First-principles data

Calculations on a Cu_Ru center in tetragonal La2RuNi3Si4 (P-4m2) (1 in every 4 substituted) with HSEsol yield a density of states within about 0.4 eV of the Fermi level of 0.369 states/eV per atom.
Calculations on cubic SrPd4Ag (F-43m) with r2SCAN yield a density of states within about 0.4 eV of the Fermi level of 0.590 states/eV per atom.
Calculations on an Al_Sb (q = 0) center (site 3 of 3) in tetragonal InAl4Sb5 (I-4m2) (30-atom host supercell) with HSE06 (remark: doubtful: the moment doesn't fit the electron count, so bands are partly filled on this k-mesh) yield a calculated widest gap near the Fermi level of 1.184 eV, a calculated gap between filled and empty levels of 0.000 eV, a net spin moment of the cell of 0.750 μB and a largest spin moment on one atom of 0.062 μB.
With PBEsol, we obtain for NbPtCuNi3 (R3m) (remark: doubtful: the average over energy may be far from the value at the Fermi level itself, and can even change the other way) a density of states within about 0.4 eV of the Fermi level of 0.693 states/eV per atom.